First-principles data

* Ba2Ga3Si [P-6m2], Sb substituting for Si, 1 in 4: optB88-vdW (remark: doubtful: it includes the strain energy of another functional's geometry) substitution energy -0.75 eV